Calculated properties

compound & symmetry & system & method & result \\
\hline
Ca3LaAs3 & R3c & - & r²SCAN+rVV10 & formation energy per atom -1.52 eV atom⁻¹ \\
double perovskite Ca$_2$FeSbO$_6$ & - & - & DFT (r²SCAN) & r2SCAN mean-field band gap underlying one-shot GW 1.70 eV \\
Cu4 Mg1 O5 & C2/c & - & r²SCANh & volume per atom 9.8 Å³ per atom \\
Ca1 Ir2 O5 & Pnma & - & DFT (r2SCAN) & volume per atom 11.0 Å³ per atom \\
Ag2SiO3 & Aem2 & (010) surface & DFT (r2SCAN) & valence band maximum below the vacuum level 6.05 eV \\
Al1 O4 Re1 & I4$_1$md & - & hybrid DFT (HSE06) & theoretical minimum direct energy gap 0.49 eV \\
Fe6Ni2Al & R-3 & - & DFT (r2SCAN) & formation energy per atom -0.10 eV atom⁻¹ \\
BaSrYTaO6 & P21 & - & DFT (r2SCAN) & total magnetic moment per atom 0.00 Bohr magnetons per atom \\
MgPt4Hg3 & I4/mmm & - & DFT (r2SCAN) & ρ 17.07 g/cm³; formation energy with respect to competing phases 139 meV/atom; cohesion energy 3.47 eV atom⁻¹; DOS(E$_F$) 0.26 per eV per atom \\
Cu3 Li5 Na6 Sn1 Te9 & C222$_1$ & - & HSEsol & total magnetic moment per atom 0.00 Bohr magnetons per atom \\
BiOsO4 & C2/c & - & DFT (r2SCAN) & largest altermagnetic band splitting 0.37 eV; average altermagnetic spin splitting 0.095 eV; energy by which the lowest altermagnetic ordering is favored over its best non-AM competitor 20.1 meV per magnetic atom \\
Ag2 Mg2 O3 & I4$_1$/amd & - & r²SCAN+rVV10 & ρ 5.31 g/cm³; cohesion energy 4.17 eV atom⁻¹ \\